According to PBEsol, Hf$_{4}$Zr$_{2}$CoBi$_{2}$ [Amm2] has a density of states within about 0.2 eV of the Fermi energy of 0.694 states/eV per atom, a Voigt–Reuss–Hill shear modulus of 68.48 GPa, a VRH Young's modulus of 173.0 GPa, a Poisson's ratio (Voigt–Reuss–Hill average) of 0.264, a polycrystalline longitudinal sound velocity of 4.200 km/s and an aggregate shear-wave velocity V$_{S}$ of 2.380 km/s.
At the r²SCAN+rVV10 level, TaNb$_{2}$WS$_{8}$ [Imm2] (using the TaNb$_{2}$WSe$_{8}$ cell parameters) shows an average nearest-neighbor distance ⟨d$_{NN}$⟩ of 2.483 angstrom and a ⟨d$_{NN}$⟩ (S site, 3-fold coordination) of 2.493 angstrom.
At the r2SCAN level, Co2PtPd [P4/mmm] (-0.5% uniaxial strain along [001]) shows a volume of 13.2 Å³/atom.
At the LDA level, CaMnIrGe$_{2}$ [I$\bar{4}$m2] shows a density of states within about 0.2 eV of the Fermi energy of 0.452 states/eV per atom, a spin polarization near E$_{F}$ of -27.53 %, a Voigt–Reuss–Hill shear modulus of 59.87 GPa, a VRH Young's modulus of 154.9 GPa, an elastic tensor component C$_{11}$ of 197.5 GPa and an elastic tensor component C$_{12}$ of 82.05 GPa.
At the PBEsol level, YAsO$_{4}$ [P2$_{1}$/c] shows a hole eff. mass (directional harmonic avg.) of 1.317 m_0, a Voigt–Reuss–Hill shear modulus of 95.36 GPa, a VRH Young's modulus of 241.4 GPa, a Poisson's ratio (Voigt–Reuss–Hill average) of 0.266 and a polycrystalline longitudinal sound velocity of 7.220 km/s.
According to MACE-MPA-0 (machine-learned potential), T′-La$_{2}$CuO$_{4}$ [I4/mmm] ((100) in-plane biaxial strain of +1.6%) has a ΔE vs. the undeformed cell of 4.103 meV atom⁻¹ and an avg. in-plane stress (+ = tension) of 2.745 GPa.
According to PET-OMat-S (machine-learned potential), BaPdSb [P6$_{3}$/mmc] has an elastic tensor component C$_{44}$ of 18.43 GPa, a Poisson's ratio (Voigt–Reuss–Hill average) of 0.342, a polycrystalline longitudinal sound velocity of 3.331 km/s, an aggregate shear-wave velocity V$_{S}$ of 1.632 km/s and a θ$_{D}$ from elastic constants of 174.3 K.
According to r2SCAN, Pd$_{2}$Cu$_{3}$In$_{2}$ [C2/m] has a volume of 15.1 Å³/atom.
According to r2SCAN, Sc$_{3}$As$_{2}$Te [P6$_{3}$/mmc] has a lattice parameter a of 3.959 angstrom, a c of 19.55 angstrom, a theoretical density of 5.159 g cm⁻³ and an average nearest-neighbor distance ⟨d$_{NN}$⟩ of 2.748 angstrom.
At the PET-MAD-S 1.6 (machine-learned potential) level, TaNbW$_{6}$ [P4/mmm] ((001) in-plane biaxial strain of +1%) shows a ΔE vs. the undeformed cell of 3.681 meV atom⁻¹ and an avg. in-plane stress (+ = tension) of 3.553 GPa.
According to r2SCAN, TiHf2VO8 [C222] (+2% biaxial strain in the (100) plane, other dimensions held) has a magnetic moment of 0.08 μB per atom.
At the PBEsol level, MnAg$_{2}$Sn [Fm$\bar{3}$m] shows a volume of 17.7 Å³/atom.